Calculated properties

| Formula | Symmetry | System | Theory | Remark | Result |
|---|---|---|---|---|---|
| rhombohedral barium titanium oxide | - | Ba-site Sc | DD-RSH-CAM | a further charge may be stable; this method missed its lab check | highest stable charge 1 e; lowest stable charge 0.00 e |
| magnesium aluminum oxide spinel | Fd-3m | Al-site Pd | DD-RSH-CAM | - | highest stable charge 1 e; lowest stable charge -3 e |
| cubic zinc(II) selenide | - | Zn-site Bi | DD-RSH-CAM | a charge may not be stable; a further charge may be stable; a lower state may be missing | highest stable charge 2 e |
| Al4Sb3As | P-43m | Al-site Ta, atomically ordered alloy | HSE06 hybrid DFT | - | highest stable charge 1 e; lowest stable charge 0.00 e |